TASK gives the (101) facet of YIn₆ [No. 125] (7.7 Å thick film) a density of states within about 0.2 eV of the Fermi level of 0.402 states/eV per atom.

HSE12s gives Au₃Cu [No. 139] (remark: doubtful) a density of states within about 0.2 eV of the Fermi level of 0.201 states/eV per atom.